{"formula": "clean In0.5Ga0.5As(110) surface", "case": "recoil ejection of Ga from the surface, kick 25° from the outward normal at a random open azimuth to the Ga atom, which has 3 Ga-As bonds to the surface and lies 0.84 Å below the highest atom, 1.46 nm² cell at 0 K, one trajectory after a recoil of 7.027 eV", "xc": "r²SCAN molecular dynamics", "atomic-sphere magnetic moment of the Ga at t = 119.77 fs [μB]": 0.00, "atomic-sphere magnetic moment of the Ga at t = 145.83 fs [μB]": 0.00, "atomic-sphere magnetic moment of the Ga at t = 173.98 fs [μB]": 0.11, "atomic-sphere magnetic moment of the Ga at t = 207.86 fs [μB]": 0.14}